- AlScY6N8 (C2/m, #12): LDA atomic volume 12.9 Å³/atom
- Hf2ZrTiO8 (C222), +0.8% uniaxial strain along [001]: r²SCAN atomic volume 13.4 Å³/atom
- HfZr4O10 (I4/m), +0.75% biaxial strain in the (001) plane: HSE06@PBE computed VBM–CBM gap 5.31 eV
- In2GaAlSb4 (Cm): PET-OMat-S (machine-learned potential) (remark: without LO-TO splitting) ω_max(Γ) 291 cm^-1